Calculated properties

With r2SCAN-L, we obtain for the (110) face of CaPtPdIn (space group F-43m) (7.1 Å thin film) (remark: doubtful: it includes the strain energy of another functional's geometry) a surface energy of 0.72 J/m2.

With optB88-vdW, we obtain for Sb substituting for As in AsP3 (space group Cm) (1 in 12) (remark: doubtful: it includes the strain energy of another functional's geometry) a substitution energy of 0.35 eV.

Calculations on the (110) face of CaMgAgGa (space group F-43m) (7.3 Å thin film) with GGA-PBEsol yield a work function of 3.55 eV.

Calculations on Hg5Zn2Te7 (space group F222) with HSE yield a calculated widest gap near the Fermi level of 0.406 eV and a calculated gap between filled and empty levels of 0.406 eV.

Calculations on the (110) face of Sn5Te6 (space group C2/m) (12.4 Å thin film) with r²SCAN yield a mean distance to the nearest neighbour of 2.968 Å, a distance between the film's outermost nuclei of 11.31 Å and a shortest distance between two atoms of 2.928 Å.

Calculations on a neutral N interstitial in Ta5V5Si6 (space group Amm2) (32-atom cell, from the pure elements) with r2SCAN+rVV10+SOC (remark: doubtful: it includes the strain energy of another functional's geometry) yield a defect formation energy of -3.55 eV.

With PET-OMat-S (machine-learned potential), we obtain for Ir4RhAl5 (space group P4/mmm) a lowest optical phonon at the zone centre (negative if imaginary) of 62.02 cm⁻¹.

With r²SCAN, we obtain for a neutral In vacancy in AgZn4In (space group F-43m) (24-atom cell, from the pure elements) (remark: doubtful) a defect formation energy of -0.09 eV.

With r²SCAN, we obtain for neutral Au on the Hf site in HfAu2 (space group I4/mmm) (27-atom supercell) a density of states within about 0.4 eV of the Fermi level of 0.289 states/eV per atom.

With r2SCAN+SOC, we obtain for substitutional Al on the Hg site in K2HgSiTe4 (space group I-42m) (1-in-4 replacement) a substitution energy of -0.24 eV.

Calculations on L12 TiRh3 with optB86b-vdW yield a density of states within about 0.4 eV of the Fermi level of 0.901 states/eV per atom.

Calculations on Zr3TiO8 (space group I-42m) with r²SCAN yield a calculated widest gap near the Fermi level of 3.839 eV and a calculated gap between filled and empty levels of 3.839 eV.

With GGA-PBEsol, we obtain for a (100) slab of potassium manganese fluoride (thickness: approx. 9 Å) (remark: not the ground state) a net moment of 1.00 μB/atom.

With PET-MAD-S 1.6 (machine-learned potential), we obtain for SrZnGa (space group Imm2) an energy of formation of -0.44 eV/atom.

With r2SCAN+D3(BJ)-ATM, we obtain for a neutral Cu monovacancy in MgPdCuO4 (space group Imma) (28-atom host supercell, chemical potentials taken from the elemental phases) a defect formation energy of 2.73 eV.

With MS-PBEl, we obtain for Ta3W4N7 (space group P-6m2) a density of states within about 0.4 eV of the Fermi level of 0.404 states/eV per atom.

Calculations on Ru3Co3Rh2 (space group Pmm2) with MACE-MPA-0 (machine-learned potential) yield an energy of formation of 0.09 eV/atom.

With HSE12s, we obtain for a neutral Ag monovacancy in SrAg2RhF8 (space group P2/m) (36-atom supercell) a net spin moment of the cell of 4 μB and a largest spin moment on one atom of 0.734 μB.

Calculations on Au substituting for Cu in Ag2CuSnSe4 (space group I-4) (1 in 4) with vdW-DF2 (remark: doubtful: it includes the strain energy of another functional's geometry) yield a substitution energy of 0.67 eV.

Calculations on neutral As on the P site in In2BPAs2 (space group Imm2) (30-atom supercell) with r²SCAN yield a largest shift of a host atom of 0.125 Å.

Calculations on RbKMn2Cl6 (space group Cmmm) with GGA-PBEsol yield a net moment of 1.00 μB/atom.

With HISS, we obtain for the (10-11) face of CoIn (space group P6/mmm) (10.4 Å thin film) a net moment of 0.87 μB/atom.

With LDA+U, we obtain for CdCo2F6 (space group P-31m) (remark: doubtful) a hole mass (harmonic mean over directions) of 8.359 m_e.

Calculations on a neutral N vacancy in Ca2NH (space group Fd-3m) (32-atom cell) with r²SCAN yield a mean outward shift of the defect site's first shell of neighbours of 0.136 Å and a largest shift of a host atom of 0.194 Å.